Task: estimate the PBEsol result for PbCdSSe [P3m1].
Answer: electron effective mass m* 0.22 mₑ